DFT results

Pm$\bar{3}$m YZn(111)/Fm$\bar{3}$m copper(111) interface
functional: r²SCAN+rVV10
work of separation W$_{sep}$: 2.90 J m⁻²
minimum interfacial distance: 2.44 Å
ΔΦ (YZn relative to Cu): -1.16 eV